According to ωB97M(2)//PBE0-D3(BJ), the gas-phase reaction Ta(OEt)5 + HF → TaF(OEt)4 + EtOH (remark: not checked against measurements) has a ΔH_298K for the reaction of -39.3 kJ/mol.

According to CCSD(T)//PBE0-D3(BJ), the gas-phase reaction Ir(C5Me5)(CO)2 + H2 → IrH(CO)2 + C5Me5H (remark: not checked against measurements) has a ΔH_298K for the reaction of 221.2 kJ/mol.

At the optB88-vdW//PBE0-D3(BJ) level, the gas-phase reaction Al(N(CH3)2)2(hfac) → AlH(N(CH3)2)(hfac) + CH3NCH2 (hfac: hexafluoroacetylacetonate) (remark: not checked against measurements) shows a ΔH_298K of reaction of 155.5 kJ/mol.

At the ωB97M(2)//PBE0-D3(BJ) level, the gas-phase reaction AlMeCl2 + NH3 → AlMeCl(NH2) + HCl (remark: not checked against measurements) shows a ΔH_298K for the reaction of 60.0 kJ/mol.

At the r²SCAN-D4//PBE0-D3(BJ) level, the gas-phase reaction Pt(MeCp)Me3 + H2 → PtHMe3 + MeCpH (remark: not checked against measurements; a species has a lower, rearranged form) shows a ΔH_298K for the reaction of 158.5 kJ/mol.

At the r²SCAN-D4//PBE0-D3(BJ) level, the gas-phase reaction Si(vinyl)F3 → SiHF3 + C2H2 (remark: not checked against measurements) shows a ΔH_298K for the reaction of 201.8 kJ/mol.

According to ωB97M(2)//PBE0-D3(BJ), the gas-phase reaction Ti(NMe2)4 + H2O → Ti(NMe2)3(OH) + HNMe2 (remark: not checked against measurements) has a ΔH_298K for the reaction of -49.3 kJ/mol.

According to r²SCAN-D4//ωB97X-D3(BJ), the gas-phase reaction between IrH(CO)<sub>4</sub> and atomic H yielding Ir(CO)<sub>4</sub> and H<sub>2</sub> by abstraction (remark: the same calculation in ωB97M-V missed its lab check on transition metals' reaction enthalpies; strong spin-orbit coupling is left out) has a 298 K reaction enthalpy of -135.7 kJ/mol.